Simulation summary

Q: What does PBEsol give for C49 TiSi2 [Cmcm, no. 63]?
A: The electronic density of states near the Fermi level (within about 0.4 eV) is 0.283 states/eV per atom.